Simulation summary

According to r²SCAN, the Cu-Cu pair (Cu on Ru's site) in RuAl [Pm-3m] (CsCl type structure, 108-site supercell) (remark: not checked against measurements) has a maximum binding energy among the configurations examined (attraction positive) of -0.011 eV.
At the LC-ωPBE-D3(BJ)/SMD//B3LYP-D4 level, Si-Si bond cleavage in Si(SiH3)(OH)2-SiH3 (a cluster model of silicon) by HF2⁻ in aqueous solution (4 additional explicit water molecules, 1 M etchant, associative mechanism) (remark: this method missed its lab check; in ωB97M-V/SMD it lies below a neighboring minimum, so is no barrier from that side) shows a ΔG_TS4 relative to the sum of the isolated reactants (transfer of 3 H, T = 25 °C) of 44.9 kJ/mol.
At the r²SCAN level, an O atom (bonded to 2 In and 2 Ga; 3.87 Å from the defect) at an O vacancy holding one H (charge -1; as H on metal; the missing O was bonded to 3 In and 1 Ga; nearest metals Ga at 1.5 Å, In at 2.4 Å, In at 2.4 Å, In at 2.5 Å and Ga at 3.6 Å) in amorphous In-Ga oxide (In:Ga = 1:1) (remark: not checked against measurements; a learned potential made the glass; it may ionize in a larger cell; metals trap two of the electrons, and in HSE06 such forms are almost never as stable as charge +1; without the cell's charged background, about 0.2 eV higher per unit of positive charge; with the core hole its sign may differ) shows an initial-state ΔBE(O 1s) vs. the O mean in the defect-free film of 0.25 eV and an initial-state contribution to the O 1s binding energy shift, referenced to the same atom with no defect present of -0.31 eV.
At the LAK with a full core hole on r2SCAN geometries level, an O atom (neighbours Zn at 1.90 Å (which has 4 O), In at 2.10 Å (5 O), In at 2.12 Å (6 O)) in amorphous In-Zn mixed oxide with a molar In-to-Zn ratio of 1:3 (undefected host, quenched structure no. 5, broadening width 1 eV, energies corrected to reproduce the experimental peak in ZnO) (remark: not checked against measurements; a learned potential made the glass) shows an O K-edge absorption intensity at the top of peak 1 of 3 (as a cross section) of 0.86 Mb, an O K-edge absorption cross section at the 2nd of 3 peaks of 0.81 Mb and a peak absorption cross section σ_peak at the oxygen K edge (3rd peak out of 3) of 0.51 Mb.
According to rev-vdW-DF2 on r2SCAN+rVV10 geometries, the reaction Se-Se + HCl → Se-Cl + H-Se of one molecule with one Se-Se bond in amorphous GeSe2 (at one 2.34 Å bond picked for a low transition state and for a low product, with the attacked Se bonded to 1 Se and 1 Ge, and the leaving Se to 1 Se and 1 Ge at an angle of 101° to the bond) (remark: the same calculation in r2SCAN+rVV10 missed its lab check on reaction energies; a learned potential made the glass; the attacked bond doesn't fully break; counted from a lower form of the glass) has an E(product) − E(empty glass) − E(free molecule) of 0.11 eV.
At the B2GP-PLYP-D3(BJ)//ωB97X-D3(BJ) level, gaseous Cr(CO)4(NH3) (name: amminetetracarbonylchromium) (remark: not checked against measurements; the double hybrid and the other functionals disagree; this method's vertical and adiabatic electronic energies are in an impossible order, so at least one is poor) shows an IE_v of 8.30 eV.
At the G0W0@ωB97X-D3(BJ)//ωB97X-D3(BJ) level, gaseous Ta(NtBu)(NH2)2 (name: diamido(tert-butylimido)tantalum) (remark: not checked against measurements) shows an IE of occupied level 13, numbered from the top with degenerate levels merged of 15.0 eV, an IE of occupied level 14, numbered from the top with degenerate levels merged of 16.3 eV, an IE of occupied level 15, numbered from the top with degenerate levels merged of 17.2 eV, an IE of occupied level 16, numbered from the top with degenerate levels merged of 21.9 eV, an IE of occupied level 17, numbered from the top with degenerate levels merged of 22.2 eV and an IE of occupied level 18, numbered from the top with degenerate levels merged of 25.9 eV.
According to r²SCAN, a Ga atom (bonded to 4 O; 3.74 Å from the defect) at an O vacancy holding one H (charge +1; as H on metal; the missing O was bonded to 2 In and 1 Zn; nearest metals In at 2.1 Å, Zn at 2.5 Å, Zn at 2.6 Å, In at 2.7 Å and Zn at 3.2 Å) in non-crystalline In–Ga–Zn oxide with [In]:[Ga]:[Zn] = 2:1:2 (remark: such values missed their lab check; a learned potential made the glass) has a nuclear quadrupole coupling constant C_Q of ⁷¹Ga of 10.2 MHz and an electric-field-gradient (EFG) asymmetry η of 0.84.
According to GGA-PBEsol, Cr segregated at the Σ9 (221)[1-10] symmetric tilt grain boundary in bcc Mo (area per solute atom of 0.89 nm²) (remark: only its sign in r2SCAN was checked against measurements) has a free-surface minus interface segregation energy per solute atom (Rice-Wang, negative = embrittling), with the most stable site on either fracture surface of 0.92 eV.
At the rev-vdW-DF2 level, subsurface interstitial O under the W(110) surface (the most weakly bound atom of an adsorbed layer of 10.5 O atoms/nm² (6 per cell), with the others left on the surface, most stable site up to 2.15 Å deep) shows a Δr_max of the host atoms (due to all O in the cell) of 0.40 Å and an O-induced host strain energy (supercell total for all O atoms) of 1.76 eV.
At the PBEsol (partly with r2SCAN force constants) + T-matrix and Boltzmann transport level, a Co-on-Ga substitution (Co(Ga)) in gallium nitride (GaN) (q = +2, w/o free-carrier scattering, directional avg.) (remark: the same calculation in r2SCAN missed its lab check on dopants that give free carriers; the defect's scattering is probably a little low; the change in the bonds probably reaches beyond the atoms calculated; from a small supercell, whose images affect the defect strongly) shows a defect density required to reduce the lattice thermal conductivity by 10% at 300 K of 1.4e+19 cm⁻³ and a defect density required to reduce the lattice thermal conductivity by 50% at 300 K of 3.6e+20 cm⁻³.
According to HSE06 on r2SCAN geometries, a Ga atom (neighbours O at 1.83, 1.89, 1.91, 1.92 and 2.11 Å; nearest metal Ga at 2.71 Å; 4.63 Å from the defect) at an O vacancy (charge +1; the missing O was bonded to 2 Ga and 1 Zn; nearest metals Zn at 1.4 Å, Ga at 2.1 Å, Ga at 2.5 Å, Ga at 2.7 Å and Ga at 3.3 Å) in amorphous Ga-Zn mixed oxide with a molar Ga-to-Zn ratio of 1:2 (remark: a learned potential made the glass; this form is never the stable one in HSE06) has a site-projected s spin magnetisation (PAW sphere) of 0.002 electrons, a spin-up minus spin-down p occupancy of the atom's PAW sphere of 0.000 electrons and a d spin density integrated over the atom's PAW sphere of 0.001 electrons.
According to LDA, a bilayer of α-In2Se3-type Al2Se3 (fourfold side down) midway between AbBcA BcCaB and AbBcA CaAbC stacking (site letters run upward through the stack, cations lowercase and anions uppercase) (remark: not checked against measurements; rough, as the gap is nearly or fully closed) has a stacking energy relative to AbBcA BcCaB of 15.78 meV per unit cell, an interlayer distance between facing atomic planes of 3.291 Å and a ΔV (top vacuum − bottom vacuum) of -3249.4 mV.
According to r2SCAN+rVV10//rev-vdW-DF2, CHCHC* → C2H2* + C* on Al-terminated NiAl(100) (remark: the same calculation in rev-vdW-DF2 missed its lab check) has an ETS − EIS, with the adsorbed reactant as initial state of 0.99 eV.
According to ωB97X-V, the reactant complex (RC) for the ligand-exchange reaction MoHCl4 + BH3 → MoH2Cl3 + BH2Cl in the gas phase (spin doublet) has a Mo–Cl distance (bond broken in the reaction) of 2.26 Å, a Mayer bond order for the molybdenum–chlorine bond that undergoes cleavage in the reaction of 1.18, a B–H distance (bond broken in the reaction) of 1.27 Å, a Mayer bond order for the boron–hydrogen bond that undergoes cleavage in the reaction of 0.60, a Mo-H internuclear distance for the bond formed in going from reactants to products of 1.92 Å and a Mo–H Mayer BO (bond made in the reaction) of 0.33.
At the r²SCAN level, C on the Si site paired with a Mg-on-Si substitution (C(Si)–Mg(Si)) in 4H-silicon carbide [P63mc] (4H polytype, charge -2, C1 symmetry, local vibrational mode: the highest of 4, mostly of atoms other than the defect's C, in a phonon gap) shows a fractional contribution to the mode kinetic energy from one C neighbor 1.66 Å from the defect's C of 0.38, a fraction of the mode's kinetic energy on a nearby C atom of 0.12, a fractional contribution to the mode kinetic energy from one C neighbor 1.70 Å from the defect's C of 0.07, a proportion of the vibrational mode's kinetic energy localised on the carbon of the defect of 0.06 and a fractional contribution to the mode kinetic energy from one C neighbor 1.71 Å from the defect's C of 0.05.